Computed values

When NiAs-type nickel monotelluride (+0.5% equibiaxial strain in (0001)) is calculated with PW91, the density of states N(E) averaged over approximately EF ± 0.2 eV is 0.601 states/eV per atom, the average Fermi velocity is 4.913 10⁵ m/s, the energy relative to the unstrained structure is 0.709 meV per atom and the average in-plane stress (tensile positive) is 0.893 GPa.
We ran DFT (PBEsol) on hcp copper (P3̄m1 symmetry prior to optimization) and found that its density of states N(E) averaged over approximately EF ± 0.2 eV is 0.340 states/eV per atom and its average Fermi velocity is 9.401 10⁵ m/s.
When W3GaC (Pm-3m) (on the lattice of Mn3GaC) is calculated with PW91, the density of states N(E) averaged over approximately EF ± 0.2 eV is 0.452 states/eV per atom.
We ran DFT (LDA) on hcp rhenium and found that its density of states N(E) averaged over approximately EF ± 0.2 eV is 0.838 states/eV per atom and its average Fermi velocity is 5.714 10⁵ m/s.
When TaMoN₂ (No. 44) is calculated with LAK, the density of states N(E) averaged over approximately EF ± 0.2 eV is 0.344 states/eV per atom and the average Fermi velocity is 4.852 10⁵ m/s.
We ran DFT (r2SCAN) on WPt3 (I4/mmm) (-0.75% biaxial strain in the (001) plane) and found that its density of states N(E) averaged over approximately EF ± 0.2 eV is 0.615 states/eV per atom, its average Fermi velocity is 4.819 10⁵ m/s, its energy relative to the unstrained structure is 1.868 meV per atom and its average in-plane stress (tensile positive) is -2.863 GPa.
We ran WC on RuSn2 (I4/mcm) (at 15 GPa) and found that its density of states N(E) averaged over approximately EF ± 0.2 eV is 0.581 states/eV per atom.
When ordered Ta₀.₅Nb₀.₅Si (No. 166) is calculated with DFT (LDA), the density of states N(E) averaged over approximately EF ± 0.2 eV is 0.653 states/eV per atom and the average Fermi velocity is 4.904 10⁵ m/s.
We ran PW91 on Co₃Ag₃Sb₂ (No. 99) and found that its density of states N(E) averaged over approximately EF ± 0.2 eV is 1.008 states/eV per atom, its spin polarisation of the electronic states near the Fermi level is -48.90 % and its maximum local spin moment is 1.477 Bohr magnetons.
When Ti4BNS2 (P-3m1) is calculated with DFT (r2SCAN) (remark: doubtful), the density of states N(E) averaged over approximately EF ± 0.2 eV is 0.187 states/eV per atom.
We ran DFT (PBE) on HfTaNb2C4 (C2/m) (-3% biaxial strain in the (001) plane, other dimensions held) and found that its density of states N(E) averaged over approximately EF ± 0.2 eV is 0.301 states/eV per atom.
We ran DFT (LDA) on W2Mo3 (C2/m) (+2% uniaxial strain along [001], other dimensions held) and found that its density of states N(E) averaged over approximately EF ± 0.2 eV is 0.586 states/eV per atom.
When V₂CN (No. 123) is calculated with TPSS, the density of states N(E) averaged over approximately EF ± 0.2 eV is 0.658 states/eV per atom and the average Fermi velocity is 4.529 10⁵ m/s.
When Sn4SiGe3 (P3m1) (-1.5% biaxial strain in the (0001) plane) is calculated with DFT (PBEsol), the density of states N(E) averaged over approximately EF ± 0.2 eV is 0.132 states/eV per atom, the energy relative to the unstrained structure is 4.488 meV per atom and the average in-plane stress (tensile positive) is -1.645 GPa.
We ran DFT (PBEsol) on ordered TlGaSe₀.₅Te₁.₅ (No. 25) (at 4.5 GPa) and found that its density of states N(E) averaged over approximately EF ± 0.2 eV is 0.420 states/eV per atom.
We ran SCAN on InGaNAs (R3m) and found that its density of states N(E) averaged over approximately EF ± 0.2 eV is 0.092 states/eV per atom.